Calculated properties

Compound; Symmetry; Case; Functional; Remark; Result
Ti2Pt2SiGe; P-4m2; -1.2% uniaxial strain along [100]; DFT-PBEsol; -; theoretical smallest direct gap 0.821 eV
NaNi2; Fd-3m; -; DFT (r2SCAN); doubtful; "highest spin moment of any atom 0.746 Bohr magnetons; Poisson's ratio (Hill) 0.264; longitudinal acoustic velocity (polycrystalline average) 5.092 km s⁻¹; vt (polycrystal) 2.883 km s⁻¹; Debye temperature ΘD from the average sound velocity 396.0 K"
BiSbS3; -; two-dimensional (2D) nanosheet; DFT-PBE; -; theoretical smallest direct gap 0.959 eV
AlN; -; two-dimensional (2D) nanosheet; SCAN; -; average electron effective mass 0.53 m₀